Calculated properties

A C atom (in C9H17N2Zr; bonded to 3 H and N; one of 4 alike) of reacted ZrCp(NMe2)3 (split into C9H17N2Zr (on O) and C2H6N (on Si)) on dried a-SiO2 with strained, exposed Si atoms and 1.4 free OH groups per nm² (coverage 0.69 per nm²) was studied in r²SCAN ΔSCF on r²SCAN+rVV10 geometries (remark: not checked against measurements; one small patch, and a learned potential made the glass; the surface is metastable, as it has a lower form; other products may be lower), where its C 1s binding energy shift with respect to C bound to 3 H and one N in gas-phase CpZr(NMe2)3 equals 0.13 eV, its initial-state part of the C 1s shift (relative to C bonded to 3 H and N in gaseous ZrCp(NMe2)3) equals 0.84 eV and its final-state (screening) part of the C 1s shift (relative to C bonded to 3 H and N in gaseous ZrCp(NMe2)3) equals -0.71 eV.